DFT results

Within vdW-DF3-opt1, orthorhombic Na2AgF3 (Immm) is found to have a calculated direct gap Eg,dir of 2.024 eV.

Within r²SCAN, tetragonal NbTiC2 (P4/mmm) is found to have a volume per atom of 10.7 A^3/atom.

trigonal Li2RhO2F (P-3m1) was studied in SOGGA11, where its static dielectric constant ε0 equals 35.3.

tetragonal Ga4NPAs2 (P-4m2) was studied in r²SCAN, where its E_f equals -0.31 eV/atom.

rhombohedral ZnGa4P4S (R3m) (biaxially strained by +1% in the (11-20) plane) was studied in vdW-DF2, where its volume per atom equals 22.6 A^3/atom.

Y2ScInN4 (Pmmm) was studied in r²SCAN, where its E_f equals -1.45 eV/atom.

Within PBEsol, orthorhombic Ag3PS4 (Pmn2_1) (remark: doubtful) is found to have a static dielectric constant ε0 of 10.1.

tetragonal Cd2AsAt (I-42d) was studied in HSE06, where its maximum phonon frequency at Γ (simulation cell) equals 244.1 cm-1.

trigonal HfSnS4 (P3m1) (+1.5% strain applied along the [1-100] axis) was studied in HSE06+D3 (remark: without LO-TO splitting), where its highest phonon wavenumber at q = 0 (without LO–TO splitting) equals 365 cm-1.

orthorhombic SnGeSi4 (Imm2) (under 2 GPa) was studied in GFN1-xTB (tight binding), where its volume per atom equals 23.3 A^3/atom.

monoclinic ordered CuGaS0.5Te1.5 (C2) was studied in PBEsol, where its E_f equals -0.31 eV/atom.

Within HSE06, B20 NiSi (P213) (-3% biaxial strain in the (001) plane, other dimensions held) is found to have a frequency of the lowest Γ-point optical mode (negative values denote imaginary frequencies) of 94.84 cm-1.